Simulation summary

LAK on r2SCAN geometries gives a Zn atom (bonded to 4 O; 2.50 Å from the defect) at interstitial H (charge +1; as a hydroxyl; nearest metals Zn at 2.4 Å, Zn at 2.4 Å, Zn at 2.5 Å, Ga at 2.6 Å and Zn at 2.6 Å) in amorphous indium gallium zinc oxide with an atomic ratio of In:Ga:Zn = 1:3:6 (remark: such values missed their lab check; a learned potential made the glass) a ⁶⁷Zn quadrupole coupling constant (C_Q) of -29.3 MHz.